Calculated properties

anti-NiAs-type rhodium monoboride(10-10), 5.8 Å thick | PET-OMat-S (machine-learned potential) | surface energy 2.2 J/m²
CoNiCu (space group Imm2), (100) surface, 4.9 Å film | PET-OMat-S (machine-learned potential) | surface energy 2.2 J/m²
Ni2TlS2 (space group I4/mmm), (101) surface, 7.1 Å film | LDA (remark: doubtful: it includes the strain energy of another functional's geometry) | surface energy 0.6 J/m²
LiF (lithium fluoride), (001) face, 22.0 Å thick | rSCAN (remark: doubtful: it includes the strain energy of another functional's geometry) | surface energy 0.5 J/m² [lab value: LiF (Fm-3m): surface energy 0.34 J/m² (single crystal, solid-vapour)]
GaNbC2(11-20) (space group P-3m1), 5.3 Å thick | PBEsol | surface energy 1.9 J/m²
HfZr (space group P-6m2), (11-20) surface, 4.8 Å film | PW91 (remark: doubtful: it includes the strain energy of another functional's geometry) | surface energy 1.7 J/m²
ordered PbSe0.2Te0.8(11-20) (space group R-3m), 9.0 Å thick | r2SCAN+rVV10 (remark: doubtful: it includes the strain energy of another functional's geometry) | surface energy 0.4 J/m²
C54 TiSi2 (space group Fddd), (100) surface, 4.8 Å film | PET-OMAD-S (machine-learned potential) | surface energy 2.2 J/m²
AlBNSb (space group P3m1), (11-20) surface, 5.1 Å film | r2SCAN | surface energy 0.5 J/m²
monoclinic Cu2GeS3 (space group Cc), (010) surface, 11.1 Å film | PBEsol | surface energy 0.5 J/m²
wurtzite cadmium(II) telluride(11-20) (space group P6_3mc), 11.7 Å thick | PBE | surface energy 0.2 J/m²
orthorhombic magnesium silicon nitride(100), 13.3 Å thick | LAK (remark: doubtful: it includes the strain energy of another functional's geometry) | surface energy 2.0 J/m²
C38-type manganese aluminum germanide(100), 3.9 Å thick | PBEsol | surface energy 1.6 J/m²
Ag2BaS2(11-20) (space group P-3m1), 4.3 Å thick | PBE (remark: doubtful: it includes the strain energy of another functional's geometry) | surface energy 0.4 J/m²
AgMo(010) (space group P2_1/m), 8.2 Å thick | PBEsol | surface energy 2.0 J/m²
AlCoRuNb(110) (space group P4mm), 8.7 Å thick | r2SCAN (remark: doubtful: it includes the strain energy of another functional's geometry) | surface energy 1.9 J/m²